CCHCH₂CHCCHCO* → CCHCH₂CHCCHC* + O* on Pt(111) | rev-vdW-DF2 (remark: this method missed its lab check) | ETS − EIS, with the adsorbed reactant as initial state 2.71 eV
delta-ZnCl₂ (100), reaction Zn* + 2 Cl* + Htfac(g) → Zn vacancy + ZnCl(tfac)(g) + HCl(g) (tfac = trifluoroacetylacetonate) at a top Zn atom (originally bonded to 4 Cl), 1.82 nm² cell | ωB97M-V//r²SCAN+rVV10 (remark: r2SCAN+rVV10 missed its lab check on which materials etch) | overall reaction energy per removed atom 2.62 eV
amorphous In-Ga-Zn oxide (In:Ga:Zn = 4:1:1), O atom (bonded to 1 In, 1 Ga and 1 Zn at 1.85 to 2.17 Å), defect-free, quenched sample 6 | r²SCAN with semicore states (remark: such values missed their lab check; a learned potential made the glass) | C_Q (e²qQ/h) of ¹⁷O 2.61 MHz
amorphous Ga2O3, H on metal at an O vacancy holding one H (charge -1; with two electrons trapped on metals) | HSE06 on r²SCAN geometries (remark: such values missed their lab check, which had only other elements; a learned potential made the glass; some sites aren't minima in HSE06; some sites include a lasting rearrangement of the glass) | absolute ²H quadrupole coupling constant C_Q, averaged over 27 sites 0.077 MHz | magnitude of the ²H NQCC C_Q, lowest of 27 sites 0.056 MHz | maximum magnitude of the ²H quadrupolar coupling constant C_Q over 27 sites 0.103 MHz | 1σ scatter of absolute ²H C_Q values over 27 sites 0.012 MHz | size of the quadrupole coupling C_Q of ²H, mean over the 11 sites where it's bonded to 1 Ga 0.080 MHz | size of the quadrupole coupling C_Q of ²H, mean over the 16 sites where it's bonded to 2 Ga 0.076 MHz
Ga vacancy near the pseudomorphic Al₀.₂₅Ga₀.₇₅N/GaN(0001) interface, 6.2 Å into the GaN from interface 1, the Ga face, (0001), of GaN against Al0.25Ga0.75N, at a site bonded to 4 N | HSE06 (remark: one site in one model; the defect moves or rebonds away from this site; a broken-symmetry spin state; this method missed its lab check) | effective U for charge state +2 0.08 eV | effective U for charge state +1 -0.25 eV
Ni₃Si in Pm-3m, vacancy-assisted Mn migration, on Ni's site, paired with a vacancy of Ni | optB86b-vdW on r²SCAN geometries (remark: not checked against measurements; an upper bound; activation energies built on it missed their lab check) | activation energy for migration in three dimensions 1.01 eV | maximum saddle-point energy of the dopant-moving jumps, with the lowest dopant–vacancy pair as zero 0.71 eV
amorphous In-Zn mixed oxide with a molar In-to-Zn ratio of 2:1, Zn atom (neighbours O at 1.88, 1.91 and 2.01 Å; H at 1.93 Å; nearest metal In at 3.14 Å; 1.93 Å from the defect) at an O vacancy holding one H (charge +1; as H on metal; the missing O was bonded to 3 In and 1 Zn; nearest metals Zn at 2.0 Å, In at 2.1 Å, In at 2.2 Å, In at 2.8 Å and In at 3.5 Å) | r²SCAN (remark: such values missed their lab check; a learned potential made the glass; the sign means little, as η is near 1) | ⁶⁷Zn NMR quadrupolar coupling parameter C_Q 34.2 MHz | electric-field-gradient (EFG) asymmetry η 0.93
hydroxylated m-HfO₂(001) with 7.6 bridging OH/nm², loss peak (mostly the O-H stretch of hydrogen-bonded OH bonded to two Hf; the 2nd highest in wavenumber of 3 such) in the infrared difference spectrum (after less before, reacting groups only, field normal to the surface, 20 cm-1 line width) of the step O-H* + (O)2HfCl2* → (O)3HfCl* + HCl (earlier: HfCl4 binds at O-H and loses Cl as HCl, then the grafted group loses Cl as HCl to another O-H; one surface proton had also moved), 1.1 nm² cell | r²SCAN+rVV10 (remark: not checked against measurements; the product may have lower forms) | per-cell reduction in infrared intensity IIR, from peak height as a single-line equivalent 3.0 km/mol
amorphous In-Ga mixed oxide with a molar In-to-Ga ratio of 3:1, In atom (bonded to 5 O; to 6 O without the defect; 2.63 Å from the defect) at an O vacancy holding one H (charge +1; as H on metal; the missing O was bonded to 3 In and 1 Ga; nearest metals In at 2.1 Å, In at 2.1 Å, Ga at 2.4 Å, In at 2.6 Å and In at 3.6 Å) | HSE06 on r²SCAN geometries (remark: such values missed their lab check, which had only other elements; a learned potential made the glass; the sign means little, as η is near 1) | ¹¹⁵In nuclear quadrupole coupling constant (C_Q) 229 MHz
first intermediate in the aqueous cleavage of the Si-O bond of Si(CH3)(OH)2-OSiH3 (a cluster model of a low-k organosilicate) by HF, 2 further explicit waters, etchant at 1 mol/L, associative path; at this point: adduct | B3LYP-D4/C-PCM | Si–O_LG distance (LG: leaving group) 1.778 Å | Si–F distance to the incoming group 1.766 Å | angle subtended at the central atom by the added group and the leaving group 172 °
hydroxylated monoclinic ZrO₂(001) surface (7.5 bridging OH/nm²), Zr atom (in C6H18N3Zr; bonded to 3 N, and to 3 O of the surface) of the adsorbed product of the step O-H* + Zr(NMe2)4 → O-Zr(NMe2)3* + HNMe2, coverage 0.93 per nm² | r²SCAN ΔSCF on r²SCAN+rVV10 geometries (remark: its lab check passed, but had no case like this; the product may have lower forms; less sure for a transition metal in a compound) | Zr 3d5/2 CLS relative to the substrate component -0.98 eV | Zr 3d5/2 initial-state shift vs. the substrate line -0.98 eV | relaxation contribution to the Zr 3d5/2 chemical shift with respect to the substrate peak 0.00 eV
wurtzite GaN, (B_Ga + O_N) complex, charge +1, Cs symmetry | PBEsol at r²SCAN's lattice | mean B–N distance (defect B to 3 N neighbours) 1.534 Å | mean O–Ga distance (defect O to 3 Ga neighbours) 1.934 Å